Calculations on the reaction O-H* + Hf(NMe2)4 → O-Hf(NMe2)3* + HNMe2 (Hf(NMe2)4 = tetrakis(dimethylamido)hafnium) at a full inhibitor layer of butylphosphonic acid (bound by BuPO3H2 + OH* → PC4H10O3* + H2O; 0.7 per nm²) on methylated a-SiO₂ (SiOCH model) with 2.8 Si-CH₃ and 1.4 OH per nm² (1.45 nm² of surface per supercell) with HSE06-D3(BJ)//r2SCAN+rVV10 (remark: not checked against measurements; one patch of a glass that a learned potential made; the slab may have a lower form; the top may be a constrained point on the way into the layer) yield a TS energy relative to separated reactants of -0.43 eV. With r2SCAN + Boltzmann transport, we obtain for P-3m1 Pt2Al3(01-12) with a flat, clean surface (primitive surface cell) (remark: this method missed its lab check on pure metals) a fraction of drift momentum lost in surface scattering, 1 - p (0 if specular) of 0.512, a direction-averaged (ρ − ρ_bulk)·d per surface of a thick film of 14.80 μΩ cm nm, a one surface's contribution to (ρ − ρ0)d in a thick film with current along [21̄1̄0] of 2.89 μΩ cm nm, a one surface's contribution to (ρ − ρ0)d in a thick film with current along [011̄1̄] of 26.57 μΩ cm nm, an unrelaxed 1 − p, with p the Fuchs specularity parameter (0 for specular reflection) of 0.499 and a resistivity size-effect coefficient per surface, Δρ × t, thick-film limit, diffuse limit (p = 0) of 28.88 μΩ cm nm. With CCSD(T)//ωB97X-D3(BJ), we obtain for the gas-phase dissociative electron attachment e⁻ + Hf(NCO)2 → Hf(NCO)⁻ + NCO (remark: not checked against measurements) a 0 K thermochemical threshold energy of 4.89 eV. Calculations on the reaction SiMe3(NMe2) → SiMe3* + NMe2* (dissociative adsorption) on bare bixbyite In2O3(111) (1.78 nm² cell) with r2SCAN+rVV10 (remark: this method missed its lab check on barriers) yield an activation barrier relative to the adsorbed state of 0.66 eV, a transition state energy with respect to the isolated reactants of -0.77 eV, a ΔE‡_rev of 1.37 eV and a ΔE‡_overall, largest rise from any state to a subsequent one of 0.66 eV. Calculations on interstitial H at the 30° Shockley partial in Ge (space group Fd-3m) (Burgers vector 1/6⟨112⟩, line along ⟨110⟩, glide plane (111), core structure: glide set, with its core atoms paired along the line, one defect per 16.1 Å of line) with r2SCAN meta-GGA (remark: this method missed its lab check in Si) yield a dislocation binding energy for a Fermi level 0.09 eV above the valence band maximum, positive if attractive of 0.66 eV and a dislocation binding energy for a Fermi level 0.23 eV above the valence band maximum, positive if attractive of 0.78 eV. Calculations on V_O near the GeO₂/Ge(001) interface (0.8 Å into the Ge from interface 2, at a site bonded to 2 Ge, Fermi level at the VBM of Ge, against O2 molecules) with HSE06 hybrid DFT (remark: one site in one model; not checked against measurements) yield a defect formation energy in charge state 0 of 3.01 eV. Calculations on Si–N bond cleavage in the silicon nitride cluster model Si(OH)₃-NH₂ by HF with H₃PO₄ in aqueous solution (3 extra explicit H2O, [preassociated etchant] = 1 M, associative mechanism) with ωB97M-V/SMD//B3LYP-D4 (remark: this method missed its lab check) yield an electronic complexation energy (reactant complex minus separated reactants) of -75.3 kJ mol⁻¹, an electronic energy of the first saddle point (Si–F bond making with H transfer) relative to the separated-reactant asymptote of -70.1 kJ mol⁻¹, an electronic energy ΔE of the addition intermediate referenced to the free reactants of -129.7 kJ mol⁻¹, an electronic energy change from the isolated reactants to transition state 2 (Si-N bond dissociation) of -89.6 kJ mol⁻¹ and an electronic energy of the post-reactive complex measured from the reactants at infinite separation of -158.8 kJ mol⁻¹. Calculations on the reaction H2O* + O* → 2 OH* on Si-terminated PtSi(011) (axes b < a < c) with harmonic transition-state theory on rev-vdW-DF2 (remark: this method missed its lab check on barriers; the surface itself rearranges) yield a common logarithm of the rate constant of the forward reaction in s⁻¹ per site, at 200 °C and unit coverages of 12.8, a common logarithm of the rate constant of the forward reaction in s⁻¹ per site, at 300 °C and unit coverages of 12.8 and a common logarithm of the rate constant of the forward reaction in s⁻¹ per site, at 400 °C and unit coverages of 12.7. Calculations on H interstitial in amorphous Ga₂O₃ (model 1 (180 atoms/cell)) with r2SCAN meta-GGA (remark: a learned potential made the glass; not checked against measurements; the RPA puts such levels lower in energy) yield a (+1/-1) transition level below the conduction band minimum (most stable site for each charge state, hydride only for charge -1) of -0.44 eV and an energy of the conduction band minimum relative to the (+1/-1) transition level, between each charge state's most favourable site of -0.34 eV. Calculations on the conversion of Al(CH₃)* + H* to Al* + CH₄* over the rhodium (211) surface with optB88-vdW//rev-vdW-DF2 (remark: the same calculation in rev-vdW-DF2 missed its lab check) yield an ETS − EIS, with the reactants adsorbed separately as the initial state of 1.21 eV. Calculations on gaseous SiF2BrI (name: bromodifluoroiodosilane) with ωB97M-V without VV10//ωB97X-D3(BJ) (remark: not checked against measurements) yield a mean electronic polarisability at zero frequency of 11.5 Å^3. Calculations on polar orthorhombic (Pca21) Hf0.5Zr0.5O2 with Si on 6.25% of the cation sites ((111) film at 0% biaxial strain, one quasi-random Hf15Zr15Si2O64 cell, uniform polarization reversal with the polar and spacer layers swapping roles) with GGA-PBEsol (remark: not checked against measurements; another path to the same state is lower) yield a ferroelectric switching energy barrier of 41.7 meV per formula unit.